According to DFT-r2SCAN, SnPtNd in Pnma, orthorhombic has a nearest neighbours (Pt–Sn) of 2.72 Å and a nearest neighbours (Nd–Pt) of 3.10 Å.
At the r2SCAN+rVV10 level, InLiCs2As2 in Ibam, orthorhombic shows a quadrupole coupling size (Li) of 0.090 MHz, a highest NQR line (Li) of 0.048 MHz, a field gradient Vzz (In) of -1.75 ×10²¹ V/m², a field gradient's asymmetry (In) of 0.54, a quadrupole coupling size (In) of 32.7 MHz and a highest NQR line (In) of 5.33 MHz.
At the DFT-r2SCAN level, RuAlSrO6 in P312, trigonal shows a bulk over shear modulus of 2.51, a longitudinal sound speed of 5.91 km/s, a transverse sound speed of 3.01 km/s, a mean sound speed of 3.38 km/s, a Debye temperature of 428 K and a minimum lattice thermal conductivity of 1.2 W/(m K).
At the DFT-r2SCAN level, Rh3SrP3 in C2/m, monoclinic shows an energy of formation of -0.94 eV/atom.
According to DFT-r2SCAN, NbZn13 in C2/m has a wavelength (dip in reflectance) of 520 nm and a reflectance (dip in reflectance) of 60 %.
At the DFT-r2SCAN level, Pt2Pd13 in P-1, triclinic shows a volume of 15.0 Å³/atom.
According to DFT-r2SCAN, IrPdBi2O8 in P2/m, monoclinic has a nearest neighbours (Ir–O) of 1.89 Å, a nearest neighbours (Pd–O) of 2.00 Å and a nearest neighbours (Bi–O) of 2.17 Å.
At the DFT-r2SCAN level, ScHf2Co in Cmcm shows a volume of 19.6 Å³/atom.
At the DFT-r2SCAN level, Zr2Se2S in Immm shows a reflectance (450 nm) of 25 %, a reflectance (550 nm) of 29 %, a reflectance (633 nm) of 27 % and a reflectance (650 nm) of 29 %.
At the DFT-r2SCAN level, FeNbSi in Pnma, orthorhombic shows a nearest neighbours (Fe–Si) of 2.36 Å and a nearest neighbours (Nb–Si) of 2.60 Å.
According to DFT-HSE06, beta-RbMnCl3·2H2O has a computed least direct gap of 5.29 eV.
At the DFT-r2SCAN level, FeMn2 in I4/mmm, tetragonal (remark: elastically unstable) shows a density of 6.71 g/cm³.